Computed values

Ag7TaO6 (silver tantalum oxide) (space group R3) was studied in r²SCAN, where its m_e* equals 0.48 m_0. RbCrTe2 (rubidium chromium telluride) (space group R3m) was studied in GGA-PBEsol, where its volume equals 29.6 Å3/atom. SrAcGaO4 (strontium actinium gallium oxide) (space group I4mm) was studied in r²SCAN+D4 (remark: doubtful: it includes the strain energy of another functional's geometry), where its formation enthalpy equals -3.04 eV per atom. ordered Mg0.5Zn0.5O (space group P4/nmm) (2/2 SL) was studied in GGA-PBEsol, where its volume equals 9.6 Å3/atom. Mg6S5Te (space group Cm) was studied in GGA-PBEsol, where its hole effective mass m_h* harmonically averaged over directions equals 0.517 m_0, its Hill shear modulus equals 16.60 GPa, its E_VRH equals 45.04 GPa, its Poisson's ratio (Hill) equals 0.357 and its isotropic aggregate V_P equals 5.476 km s⁻¹. Within GGA-PBEsol, BiAg5Ba2Se2S4 (space group C2/m) is found to have a m_e* of 0.53 m_0. Within r²SCAN, SrCaCu2As2 (space group P-3m1) is found to have a formation enthalpy of -0.95 eV per atom. Within HSE06, ordered W0.75Mo0.25Se2 (space group P-6m2) (under biaxial strain of +1.2% in the (0001) plane) is found to have a computed band gap E_g of 1.18 eV. Cs2KAlH6 (cesium potassium aluminum hydride) (space group Fm-3m) was studied in LDA, where its lowest q = 0 optical phonon frequency ν_opt (minus sign if imaginary) equals 71.95 1/cm, its relative permittivity ε_r (electronic contribution, averaged over directions) equals 3.845, its orientationally averaged refractive index in the long-wavelength limit equals 1.961 and its optical anisotropy Δn (n_e − n_o) equals 0.000. Within r²SCAN+rVV10, ordered Sn2Se1.5S1.5 (space group P2/m) is found to have a formation enthalpy of -0.47 eV per atom. Zn5Se3STe (space group Cm) (under biaxial strain of +2% in the (001) plane) was studied in r²SCAN0, where its computed minimum direct band gap equals 2.997 eV. Within AM05, Hf3MnO (space group Pm-3m) (remark: without LO-TO splitting) is found to have a highest Γ-point phonon frequency of 561 1/cm. TaWV4 intermetallic (space group Cmmm) was studied in r²SCAN, where its volume equals 14.5 Å3/atom. Within N12, Zr6GaZn intermetallic (space group P-6m2) is found to have a D(E) averaged from about 0.2 eV below to about 0.2 eV above E_F of 1.044 states/eV per atom. Within r²SCAN+D4, BiTlNa2I4Br2 (space group P1) (remark: doubtful: it includes the strain energy of another functional's geometry) is found to have a formation enthalpy of -1.21 eV per atom. Within RS-DDH, lithium fluorosilicate (space group P-31m) is found to have a computed band gap E_g of 14.49 eV. ordered InSe0.75S0.25 (space group Cm) was studied in rVV10, where its Hill shear modulus equals 14.43 GPa, its E_VRH equals 37.06 GPa and its Poisson's ratio (Hill) equals 0.284. Ga3B2As4Sb (space group R3m) was studied in HSE06, where its computed minimum direct band gap equals 0.668 eV. Within SevenNet-0 (machine-learned potential), SrAg2O2 (strontium silver oxide) (space group P-3m1) is found to have a volume of 17.0 Å3/atom. Within r²SCAN, RhSrGeSi2 (space group I4mm) is found to have a D(E) averaged from about 0.2 eV below to about 0.2 eV above E_F of 0.361 states/eV per atom, a free-carrier plasma energy averaged over all directions of 4.144 eV, an intraband plasma frequency ω_p (E ∥ ab) of 4.022 eV, a Drude ħω_p (c-axis component) of 4.377 eV, a direction-averaged ρλ of 17.90 10⁻¹⁶ Ω m² and a basal-plane resistivity scaling figure of merit (ρ_0λ) of 18.45 10⁻¹⁶ Ω m². Within OFR2, TiNi2 intermetallic (space group Fd-3m) is found to have a formation enthalpy of -0.37 eV per atom. Ba3SrZn2As2Sb2 (space group Pm) was studied in r²SCAN, where its computed band gap E_g equals 0.71 eV. GdGeO (space group C2/m) was studied in HSE06, where its formation enthalpy equals -2.23 eV per atom. Within WC, LaNiSb (lanthanum nickel antimonide) (space group P6_3/mmc) is found to have a D(E) averaged from about 0.2 eV below to about 0.2 eV above E_F of 0.527 states/eV per atom.